Simulation summary

C4H3OsO4P in Cc
functional: GGA-PBEsol
remark: doubtful: it includes the strain energy of another functional's geometry
E_f: -0.44 eV atom⁻¹

Ge2Si in I4/mmm, initial structure: I4/mmm
functional: PET-MAD-S 1.6 (machine-learned potential)
remark: doubtful: it relaxed to a cell whose proportions differ from the given one's by over 8%
E_f: 0.58 eV atom⁻¹

InGa2BSb4 in R3m
functional: MS1
E_f: 0.15 eV atom⁻¹

RuCo6Ni in P4/mmm
functional: AM05
remark: doubtful: it includes the strain energy of another functional's geometry
E_f: 0.13 eV atom⁻¹